Calculated properties

TaO5As (space group Pca21) | HSE06 | theoretical energy gap: 5.37 eV
Ti2Zr3Si3 (space group Fmm2) | r²SCAN | net magnetization: 0.34 μB/atom
Mo3Te2O15 (space group Cc) | r²SCAN | B0: 73 GPa
Ag2SrSiS4 (space group I222) | r²SCAN+rVV10 | volumetric mass density: 4.43 g/cc | energy above the convex hull of competing phases: -15 meV atom⁻¹ | E_coh: 4.19 eV per atom; vs observed: Ag2SrSiS4 (tetragonal, I-42m): density = 4.379 g/cm³ (X-ray density)